We ran PBEsol+SOC on a substitutional cadmium impurity at the tin site (CdSn) in ilmenite-type O3SnZn (R-3) (25% Cd substitution) and found that its net spin moment of the cell is 1.997 μB, its largest spin moment on one atom is 0.266 μB and its largest orbital moment on one atom, in size is 0.021 μB.
We ran LDA on Pb substituting for Bi (6-fold site) in MnBi2Te4 (P-1) (1 in 8) (remark: not the ground state) and found that its net spin moment of the cell is 19 μB and its largest spin moment on one atom is 3.953 μB.
We ran r²SCAN on a substitutional ruthenium impurity at the vanadium site (Ru_{V}) in monoclinic O4ScV (C2/c) (1 out of 4) and found that its net spin moment of the cell is 0.999 μB and its largest spin moment on one atom is 0.635 μB.
We ran LDA on a neutral antimony vacancy defect (VSb) (site 2 of 6) in orthorhombic Al2GaInSb4 (Amm2) (32-atom host supercell) (remark: doubtful) and found that its net spin moment of the cell is 0.400 μB and its largest spin moment on one atom is 0.084 μB.